First-principles data

4H-silicon carbide in P6₃mc, no. 186, Ti at an interstitial site, spin state with total moment 0 μB for defect charge +4 and 1 μB for defect charge +3 by r2SCAN (remark: an unsure charge correction; one charge would lose its carrier to a band; such barriers missed their lab check, and real ones can be far lower) -> classical hole capture barrier at charge +3 from the configuration coordinate diagram 0.13 eV, Marcus activation energy for hole capture by the defect in charge state +3 0.12 eV
monoclinic hafnium oxide in P2₁/c, no. 14, As substitutional on Hf, spin state with total moment 0 μB for defect charge +1 and 1 μB for defect charge 0 by DD-r2SCAN (remark: one charge is never the lowest (negative U); the host also self-traps holes; such barriers missed their lab check, and real ones can be far lower) -> classical hole capture barrier at charge 0 from the configuration coordinate diagram 0.35 eV, Marcus activation energy for hole capture by the defect in charge state 0 0.09 eV
β-silicon nitride in P6₃/m, no. 176, As substitutional on Si, spin state with total moment 1 μB for defect charge -4 and 0 μB for defect charge -5 by HISS (remark: it has rearranged away from the named sites; one charge is never the lowest (negative U); an unsure charge correction; the carrier changes its orbital on the way; such barriers missed their lab check, and real ones can be far lower) -> height of the crossing point above the initial-state minimum in the configuration coordinate diagram, electron capture at q = -4 0.13 eV, non-radiative electron-capture barrier by Marcus theory, starting from charge state -4 0.07 eV
silicon-I, vacancy-F pair (V_Si–Fᵢ), spin state with total moment 1 μB for defect charge 0 and 2 μB for defect charge -1 by HSE06 (remark: the spin is unsure; the carrier changes its orbital on the way; such barriers missed their lab check, and real ones can be far lower) -> height of the crossing point above the initial-state minimum in the configuration coordinate diagram, electron capture at q = 0 0.00 eV, non-radiative electron-capture barrier by Marcus theory, starting from charge state 0 0.00 eV, Marcus activation energy for hole capture by the defect in charge state -1 0.70 eV
InGaZnO₄ (IGZO) in P2/m, no. 10, Zn monovacancy, ordered-cation model, N↑ − N↓ equivalent to 1 μB at q = +1 and 0 μB at q = 0 by HISS (remark: one charge is never the lowest (negative U); from an extrapolated curve; such barriers missed their lab check, and real ones can be far lower) -> classical hole capture barrier at charge 0 from the configuration coordinate diagram 0.01 eV
α-quartz SiO2 in P3221, As on O's site, net spin 1 μB at charge +2 and 0 μB at charge +1, in a metastable form at charge +1 by HSE06 (remark: it has rearranged away from the named sites; a lower state was found; such barriers missed their lab check, and real ones can be far lower) -> classical hole capture barrier at charge +1 from the configuration coordinate diagram 1.42 eV, Marcus activation energy for hole capture by the defect in charge state +1 1.27 eV
monoclinic zirconia in P2₁/c, no. 14, Hg substitutional on Zr, spin state with total moment 0 μB for defect charge +2 and 1 μB for defect charge +1 by r2SCAN (remark: the host also self-traps holes; such barriers missed their lab check, and real ones can be far lower) -> classical hole capture barrier at charge +1 from the configuration coordinate diagram 0.14 eV, Marcus activation energy for hole capture by the defect in charge state +1 0.14 eV
wurtzite GaN in P63mc, In on Ga's site next to a vacancy of N, net spin 1 μB at charge +2 and 0 μB at charge +1 by DD-r2SCAN (remark: such barriers missed their lab check, and real ones can be far lower) -> height of the crossing point above the initial-state minimum in the configuration coordinate diagram, electron capture at q = +2 1.80 eV, non-radiative electron-capture barrier by Marcus theory, starting from charge state +2 2.19 eV, classical hole capture barrier at charge +1 from the configuration coordinate diagram 0.05 eV, Marcus activation energy for hole capture by the defect in charge state +1 0.06 eV